Simulation summary

We ran DFT (r2SCAN) on Am3Si4 (space group Immm, no. 71) and found that its average Bader volume of Am is 23.1 Å3 and its average Bader volume of Si is 20.9 Å3. We ran r2SCAN+rVV10 on BiY4TeSe2 (space group P2/m, no. 10) and found that its mean atomic volume is 27 A^3/atom. We ran DFT (r2SCAN) on GaNi2Er2 (space group Immm, no. 71) and found that its mean atomic volume is 18 A^3/atom. We ran hybrid DFT (HSE06) on C22H24N4NiO8 (space group P-1) and found that its calculated band gap is 4.1 eV.